Calculated properties

With HSE06, we obtain for triclinic Cr3 O8 (P-1) a calculated bandgap in the monolayer limit of 1.99 eV. Calculations on interstitial H in Rb2CdCl4 (I4/mmm) (in the growth that favours it most) with r2SCAN+rVV10 with HSE06 band edges yield a ΔE_f(q = +1) with the Fermi energy at the VBM of -0.93 eV and a ΔE_f(q = -1) with the Fermi energy at the VBM of 5.47 eV. Calculations on a lithium dopant on a strontium site in orthorhombic Mg1 Si1 Sr1 (Pnma) with DD-RSH-CAM yield a (0/−1) thermodynamic transition level above the valence band edge of 0.00 eV and a (0/−1) thermodynamic transition level below the conduction band edge of 0.27 eV. Calculations on a neutral Sr vacancy in Sr2Pd2In (C2/c) (Sr-rich) with r²SCAN yield a defect formation enthalpy ΔH_f of 2.32 eV. Calculations on the monoclinic B2 Mg3 O8 Pd1(111) surface (C2/m) (O-terminated, with half a plane of Mg2B2, 2 O, O and MgPd beneath, from the bulk band edges) with r²SCAN yield an electron affinity (EA) of 5.10 eV. With r²SCAN, we obtain for the monoclinic Cs3 H1 O8 Se2(100) surface (P2_1/m) (terminated by 2 Cs, with 2 O beneath) a vertical relaxation of surface cesium (negative towards the centre of the slab) of -0.20 angstrom. With PBE0, we obtain for a vacancy–silicon defect pair (Vac_Hf–Si_Hf) in zircon-type hafnium silicate (remark: the host may rearrange around Si_Hf–v_Hf(+1)) a (+1/0) thermodynamic transition level above the valence band edge of 1.28 eV. Calculations on the orthorhombic As1 Bi1 Se1(101) surface (Pnma) (Se-terminated, with Bi beneath) with r2SCAN+rVV10 yield a vertical relaxation of surface selenium (negative towards the centre of the slab) of 0.15 angstrom.